DFT results

monoclinic ZrO2 (P2_1/c), yttrium dopant on a zirconium site next to a niobium dopant on a zirconium site, charge -1, spin 1/2, about C1 symmetry, nucleus: Nb with 7 O at 2.01 to 2.28 Å, part of the defect and with the most spin | r2SCAN on HSE06 geometries (remark: not checked against measurements; the sign means little, as η is near 1) | quadrupole coupling eQVzz/h of ⁹³Nb: -106 MHz